First-principles data

* rhombohedral MnAlBSnO6 in R3: DFT-PBEsol electron effective mass m* 0.40 m_0
* triclinic FeAgClBr3 in P1: DFT (r2SCAN) largest local magnetic moment (spin contribution) 3.804 Bohr magnetons